Computed values

| formula | symmetry | system | theory | theoretical band gap [eV] |
|---|---|---|---|---|
| AlPt2Ti3 | P4/mmm | - | TM | 0.00 |
| As2C2HfZr3 | P3m1 | - | PBEsol | 0.00 |
| BiGe2SbSe5 | Cm | -0.5% uniaxial strain parallel to [100] | GW (G₀W₀@HSE06) | 0.33 |
| C5Sn3Ti2 | R3m | - | DD-RSH-CAM | 1.47 |
| COZr2 | R-3m | +0.5% uniaxial strain parallel to [0001] | HSE06 | 0.00 |
| NbO6SnSr2 | I4/m | - | PBEsol+U | 0.00 |
| P2S4TiZr3 | Pm | - | vdW-DF2 | 0.00 |
| AlAsGa4P4 | Imm2 | -0.8% (010) biaxial strain | HSE06 | 2.06 |
| C2LiSe2 | C2/m | - | DD-PBE0 | 1.49 |
| C2Ga4SSe | I-4 | in the unit cell of Al4C2SSe | PBEsol+D3(BJ) | 1.30 |
| BaCuIr2 | R3m | -2.4% (0001) biaxial strain | PBEsol | 0.00 |
| CPbSiSn | R3m | - | MS2 | 0.00 |